compound & space group & functional & remark & formation enthalpy [eV/atom] \\
\hline
HfTi$_2$BaO$_6$ & P4/mmm & DFT (PBEsol) & - & -2.86 \\
HgLa$_4$CaSe$_8$ & I-4 & PBE+D3(BJ) & - & -1.85 \\
PbZn$_3$SSe$_2$Te & Pm & PET-OMAD-S (machine-learned potential) & - & -0.48 \\
Al$_3$LiNi$_{12}$ & P4/mmm & DFT (PBEsol) & doubtful: it includes the strain energy of another functional's geometry & -0.31 \\
GePbCSn & R3m & DFT (PBE) & - & 0.76 \\
Cd$_3$Se$_2$Te & P6$_3$mc & r²SCAN+D4 & doubtful: it includes the strain energy of another functional's geometry & -0.65 \\
Al$_2$B$_2$SbP$_3$ & Fmm2 & r2SCAN meta-GGA & doubtful: it includes the strain energy of another functional's geometry & -0.14 \\
MnCoPd3Cu3 & Pmm2 & SevenNet-l3i5 (machine-learned potential) & - & -0.05 \\
V$_3$Fe$_4$AgO$_{12}$ & C2/m & PBE+U & - & -1.74 \\
Al$_2$Ga$_4$Sb$_2$PN$_3$ & Pm & DFT-LDA & doubtful: it includes the strain energy of another functional's geometry & -0.34 \\
GeBi$_3$SbSe$_7$ & P3m1 & rVV10 & - & -0.33 \\
ordered Sn$_{0.25}$Ge$_{0.5}$Si$_{0.25}$O$_2$ & Immm & DFT (PBEsol) & - & -1.97 \\
lithium gallate (LiGaO$_2$) & P4mm & PBE+D3(BJ) & - & -1.57 \\
YLa$_5$O$_9$ & P3m1 & AM05 & - & -3.49 \\
ReTaS$_2$Te$_2$ & P-6m2 & PBE+D3(BJ) & - & -0.53 \\
Sn$_2$Cu$_3$Ag$_3$ & Pmm2 & PET-OMAD-S (machine-learned potential) & - & 0.03 \\